Simulation summary

Formula	Symmetry	Theory	Remark	TaPt$_{2}$Se$_{5}$Te–TaPt$_{2}$S$_{5}$Te mixing energy (Cm endmembers as reference) [meV per atom]
Pt$_{2}$TaSe$_{2}$S$_{3}$Te	Cm	DFT-LDA	doubtful: it includes the strain energy of another functional's geometry	-26.92
Pt$_{2}$TaSe$_{4}$STe	Cm	DFT-LDA	doubtful: it includes the strain energy of another functional's geometry	2.701